DFT results

tetragonal SrRuO3 (P4/mbm) by LDA → electronic density of states near the Fermi level (within about 0.2 eV) 0.662 states/eV per atom, maximum spin magnetic moment on a single atom 0.978 μB [experiment: SrRuO3 (perovskite, Pnma): ordered moment 1.4 μB (for Ru, neutron diffraction)]
TiSe2, nanosheet, -1.5% in-plane biaxial strain by r2SCAN (remark: without LO-TO splitting) → highest-frequency Γ mode without LO–TO splitting 323 cm^-1
cubic Ca2NiWO6 (Fm-3m) by PBE → magnetization M 0.20 Bohr magnetons per atom
monoclinic GeSi2N4 (Cc) by MACE-MPA-0 (machine-learned potential) → heat of formation -0.69 eV atom⁻¹
AlB2-type HfB2 (P6/mmm), biaxially strained by +0.8% in the (0001) plane by PBEsol → electronic density of states near the Fermi level (within about 0.2 eV) 0.103 states/eV per atom, strain energy per atom 2.341 meV atom⁻¹, mean biaxial stress (tension positive) 4.772 GPa
In3AlGa2S3Se3 (Cm) by rVV10 → heat of formation -0.60 eV atom⁻¹
In3BP4 (P-43m) by PBE → mean atomic volume 22.0 Å3/atom
AuAg2AsS4 (P-42m) by LDA (remark: doubtful: it includes the strain energy of another functional's geometry) → heat of formation -0.04 eV atom⁻¹
B2 RuAl (Pm-3m), +2.4% biaxial strain in the (001) plane, other dimensions held by r2SCAN → electronic density of states near the Fermi level (within about 0.2 eV) 0.803 states/eV per atom, average band velocity magnitude at EF 5.508 10⁵ m/s, strain energy per atom 22.39 meV atom⁻¹, mean biaxial stress (tension positive) 10.81 GPa
FeCoB2 (Pmc21), -1.2% biaxial strain in the (001) plane by vdW-DF-C09 → electronic density of states near the Fermi level (within about 0.2 eV) 0.569 states/eV per atom, spin polarization ratio near the Fermi energy -59.63 %, maximum spin magnetic moment on a single atom 1.000 μB
trigonal Li2SrMgP2O8 (P-3) by r2SCAN (remark: doubtful) → harmonic mean of the directional hole effective masses 4.877 m_e
tetragonal Fe5Co4Mn (P4/mmm) by PBE → spin polarization ratio near the Fermi energy -10.19 %, maximum spin magnetic moment on a single atom 2.786 μB